We ran r2SCAN meta-GGA on Pt2NiY2 (Immm) and found that its interband contribution to ε2 at 0.5 eV is 51, its interband contribution to ε2 at 0.75 eV is 38, its interband contribution to ε2 at 1 eV is 30, its interband contribution to ε2 at 1.25 eV is 24, its interband contribution to ε2 at 1.5 eV is 24 and its interband contribution to ε2 at 2 eV is 20.

We ran r2SCAN meta-GGA on Y4ZrIr5 (P4/mmm) and found that its interband contribution to ε2 at 0.5 eV is 101, its interband contribution to ε2 at 0.75 eV is 63, its interband contribution to ε2 at 1 eV is 41, its interband contribution to ε2 at 1.25 eV is 27, its interband contribution to ε2 at 1.5 eV is 18 and its interband contribution to ε2 at 2 eV is 11.

When Mg2Pt5Si (Pbam) is calculated with r2SCAN meta-GGA, the interband contribution to ε2 at 3 eV is 13 and the interband contribution to ε2 at 5 eV is 6.7.

We ran r2SCAN meta-GGA on Sn2NiMgLa (P4/nmm) and found that its interband contribution to ε2 at 0.5 eV is 33, its interband contribution to ε2 at 0.75 eV is 25, its interband contribution to ε2 at 1 eV is 21, its interband contribution to ε2 at 1.25 eV is 21, its interband contribution to ε2 at 1.5 eV is 21 and its interband contribution to ε2 at 2 eV is 20.

When Ga2Pt2Sr (I4/mmm) is calculated with r2SCAN meta-GGA, the interband contribution to ε2 at 3 eV is 6.4 and the interband contribution to ε2 at 5 eV is 5.3.

We ran r2SCAN meta-GGA on AlB2-type manganese diboride (P6/mmm) and found that its interband contribution to ε2 at 0.5 eV is 64, its interband contribution to ε2 at 0.75 eV is 48, its interband contribution to ε2 at 1 eV is 36, its interband contribution to ε2 at 1.25 eV is 29, its interband contribution to ε2 at 1.5 eV is 24 and its interband contribution to ε2 at 2 eV is 16.

We ran r2SCAN meta-GGA on Pd5Mg3 (Pbam) and found that its interband contribution to ε2 at 0.5 eV is 71, its interband contribution to ε2 at 0.75 eV is 30, its interband contribution to ε2 at 1 eV is 32, its interband contribution to ε2 at 1.25 eV is 39, its interband contribution to ε2 at 1.5 eV is 25 and its interband contribution to ε2 at 2 eV is 16.

We ran r2SCAN meta-GGA on NiBa3C4 (C2/m) and found that its interband contribution to ε2 at 0.5 eV is 14, its interband contribution to ε2 at 0.75 eV is 7.9, its interband contribution to ε2 at 1 eV is 8.7, its interband contribution to ε2 at 1.25 eV is 10, its interband contribution to ε2 at 1.5 eV is 9.1 and its interband contribution to ε2 at 2 eV is 7.0.